Calculated properties

r²SCAN run on B1 indium phosphide, Ir at the In position (Ir_{In}), Ir doping level: 12.5% finished: average DOS within approximately ±0.4 eV of the Fermi level = 0.550 states/eV per atom
GGA-PBEsol run on TaNbC2 (P4/nmm), (100) surface, 9.4 Å film finished: average DOS within approximately ±0.2 eV of the Fermi level = 0.407 states/eV per atom
M11-L run on orthorhombic PtSi (Pnma) finished: average DOS within approximately ±0.4 eV of the Fermi level = 0.247 states/eV per atom
GGA-PBEsol run on orthorhombic perovskite calcium zirconate, K at the Zr position (K_{Zr}), substituted fraction x = 1/8 finished: substitution energy E_sub = 13.26 eV
GGA-PBEsol run on radium oxide, (11-20) thin film, roughly 12 Å in thickness, outermost Ra sites occupied by Sr finished: valence band maximum below the vacuum level = 2.56 eV
r²SCAN run on F6 Mn2 Sr1 (C2/m, no. 12) (remark: not the ground state) finished: lattice parameter along the a axis = 10.77 Å, length of lattice vector b = 4.082 Å, unit cell dimension c = 7.472 Å
HSE run on Ni2 Sn1 Zr2 (P42/mnm, no. 136), neutral missing Ni atom (v_{Ni}), 40 atoms per supercell finished: average DOS within approximately ±0.4 eV of the Fermi level = 0.402 states/eV per atom
r²SCAN run on FeSi (Pm-3m), Hf substituting for Fe, 1 in 16 finished: lattice parameter along the a axis = 2.773 Å, avg. dopant–NN distance (8 neighbors) = 2.545 Å, ΔV_atom/V_atom = 5.187 %
GAM run on Bi1 Pt1 Sb1(001) slab (P213, no. 198), slab thickness = 6.6 Å (remark: doubtful: it includes the strain energy of another functional's geometry) finished: E_surf = 0.35 J m-2
r²SCAN run on As2 Si1 Sr1(110) slab (I-42d, no. 122), slab thickness = 5.0 Å finished: E_surf = 0.53 J m-2
PET-MAD-S 1.6 (machine-learned potential) run on Al1 Mg1 Rh2 (P4/mmm, no. 123), In at the Mg position (In_{Mg}), substituted fraction x = 1/8 finished: substitution energy E_sub = -0.02 eV
r²SCAN run on Fe1 Mn4 Ti5(101) slab (P4/mmm, no. 123), slab thickness = 8.6 Å (remark: doubtful) finished: magnetic moment per atom = 0.61 Bohr magnetons per atom
r²SCAN run on brownmillerite dicalcium aluminate, Y at the Ca position (Y_{Ca}), substituted fraction x = 1/8 (remark: doubtful: the result may have an error that comes from the set-up or the analysis) finished: maximum spin magnetic moment on a single atom = 0.065 μ_B
HSE run on Al5 Pd6(001) slab (Immm, no. 71), slab thickness = 19.3 Å finished: vacuum work function = 4.78 eV
LDA run on SnSiGe2 (Pmm2) (remark: doubtful: the k-points may have missed a band edge, or a crossing of bands) finished: computed energy separation between the highest filled and lowest empty states = 0.023 eV
OFR2 run on HfZrV2C3N (P2/m) (remark: doubtful: it includes the strain energy of another functional's geometry) finished: E_form = -1.02 eV/atom
HSE run on Pd13 Te3 (Fd-3m, no. 227), Se at the Te position (Se_{Te}) (site 1 of 2), substituted fraction x = 1/6 finished: average DOS within approximately ±0.4 eV of the Fermi level = 0.442 states/eV per atom
r²SCAN run on Cu2 Mn1 Pt1 (P4/mmm, no. 123), Co at the Pt position (Co_{Pt}), substituted fraction x = 1/8 finished: substitution energy E_sub = 1.48 eV
r²SCAN run on B1 La1 Pt1 Rh2 (P4/mmm, no. 123), neutral N at an interstitial site (N_{i}), 30 atoms per supercell finished: greatest distance moved by any host atom = 0.488 Å
r²SCAN run on Ba5Sr2Au2 (P-3m1), neutral O interstitial, 36-atom cell, from the pure elements finished: ΔEf = -6.16 eV
vdW-DF2 run on Ba2 Co2 La1 O8 Ta1 (P4/mmm, no. 123), neutral missing Ba atom (v_{Ba}), 28 atoms per supercell finished: average DOS within approximately ±0.4 eV of the Fermi level = 0.454 states/eV per atom, spin polarisation near the Fermi level = -57.58 %, total spin magnetic moment of the cell = 10.09 μ_B, maximum spin magnetic moment on a single atom = 2.177 μ_B
HISS run on Co1 H6 K2 O8 P2 (C2/m, no. 12), N at the O position (N_{O}) (2-fold site), substituted fraction x = 1/16 finished: computed largest energy gap near the Fermi level = 3.479 eV, computed energy separation between the highest filled and lowest empty states = 3.479 eV, total spin magnetic moment of the cell = 5 μ_B, maximum spin magnetic moment on a single atom = 2.744 μ_B
GGA-PBEsol run on Fe11Si5 (Pm-3m), Pb substituting for Si (site 3 of 3), 1 in 10 finished: lattice parameter along the a axis = 5.567 Å, avg. dopant–NN distance (8 neighbors) = 2.524 Å, ΔV_atom/V_atom = 3.558 %
r²SCAN run on B1 N2 Zr4 (Cmcm, no. 63) finished: average DOS within approximately ±0.4 eV of the Fermi level = 0.394 states/eV per atom